According to PBE, orthorhombic Ti₂MoVSi₄ (Pmm2) (+1.5% biaxial strain in the (010) plane) has an a of 2.982 angstrom, a unit-cell parameter b of 7.931 angstrom, a unit-cell parameter c of 4.999 angstrom, a crystallographic density Dx of 4.985 g/cm³, an avg. NN distance rNN of 2.576 angstrom and a shortest Ti–neighbor distance in the first coordination shell of 2.649 angstrom.
According to r2SCAN, YBiSc8Ga2N12 (C2/m) has a cell volume per atom of 11.9 Å3/atom.
At the rigid-ion Morse (force field) level, MgSnO3 (R32) (-2.4% uniaxial strain along [11-20]) shows a cell volume per atom of 11.3 Å3/atom.
According to LDA, orthorhombic Ru₃PtPdNi (Pmm2) (+2% biaxial strain in the (001) plane, other dimensions held) has a near-Fermi-level density of states (DOS, window half-width ≈ 0.2 eV) of 1.588 states/eV per atom.